Calculated properties

With PET-OMat-S (machine-learned potential), we obtain for orthorhombic IrPtGeSi [Pmn2_1] a G_Hill of 81.85 GPa and a VRH-averaged elastic modulus E of 213.3 GPa.